Computed values

1. P2S7 (P21/c), F on S's site, site 4e at 0.45 0.1 0.62: r²SCAN+rVV10 with HSE06 band edges emission width at 300 K (hole capture at charge -1) 0.46 eV
2. Sn2LiBrCl4 (C2/m), V_Br: r²SCAN+rVV10 with HSE06 band edges (remark: By its imaginary polar vibration the perfect crystal would distort at 0 K, and these numbers are for the undistorted form) emission width at 300 K (hole capture at charge -1) 0.47 eV